Calculated properties

single Ir adatom on a 1.5% biaxially stretched Ir(111) surface by r2SCAN+rVV10 -> d_TS(ad–Ir), shortest, lowest-barrier hop 2.39 Å, h_TS of the easiest hop (zero at the clean surface's outermost atom) 1.86 Å, Bader charge at the saddle point of the lowest-barrier hop -0.05 e, absolute Hirshfeld spin moment of the adatom at the saddle point of the easiest hop 1.32 μB